DFT results

LaYSn2Sb2O12 (P31m, #157), (0001) in-plane biaxial strain of +2.25% by r²SCAN0 → theoretical E_g^dir 4.377 eV
Ga2Al4AsBi5 (P3m1, #156) by PET-OMAD-S (machine-learned potential) → atomic volume 30.2 Å³/atom
MgZn3S2Se2 (R3m, #160) by r²SCAN → heat of formation -1.04 eV/atom
niobium monoxide (Pm-3m, #221), -0.75% axial strain in the [111] direction by GGA-PBEsol → density of states within about 0.2 eV of the Fermi energy 0.374 states/eV per atom, strain energy 0.680 meV atom⁻¹, axial stress under uniaxial loading (tensile positive) -2.309 GPa
Sc5Ga4 (C2/m, #12) by rVV10 (remark: doubtful: it includes the strain energy of another functional's geometry) → heat of formation -0.47 eV/atom
Ta3Nb2CN4 (P3m1, #156) by rVV10 → density of states within about 0.2 eV of the Fermi energy 0.319 states/eV per atom
Cr11Si5 (Pm-3m, #221) by r²SCAN (remark: doubtful) → heat of formation -0.10 eV/atom
Fe4Si3Ge3 (C222), +1.5% uniaxial strain along [001], other dimensions held by CHGNet 0.3.0+D3(BJ) (machine-learned potential) → strain energy 2.004 meV atom⁻¹, axial stress under uniaxial loading (tensile positive) 3.380 GPa
Al2Mo5 (C2/m, #12) by PET-OMAD-S (machine-learned potential) (remark: without LO-TO splitting) → ω_max(Γ) 337 cm^-1
alpha-CO (P213), -3.6% uniaxial strain along [001] by HSE06+D3 → crystal density 1.057 g/cm^3, nearest-neighbor distance averaged over all atoms 1.131 Å; vs measured: unstrained CO (α, P213): density 1.028 g/cm³ (21 K)
CaPb4Te5 (I4/m, #87) by TM → heat of formation -0.65 eV/atom
Ca4Fe4P4CN3 (I4mm, #107) by r²SCAN-L → density of states within about 0.4 eV of the Fermi energy 0.442 states/eV per atom
CaMg2P2 (I4/mmm, #139) by GGA-PBEsol → atomic volume 20.8 Å³/atom
VPt7 (Fm-3m, #225) by LAK → theoretical band gap 0.00 eV
PtTi4Al5 (P4/m, #83), +1.2% axial strain in the [001] direction by r²SCAN-L → atomic volume 15.7 Å³/atom
LiMnC2O6 (R-3, #148) by PET-OMat-S (machine-learned potential) → atomic volume 9.8 Å³/atom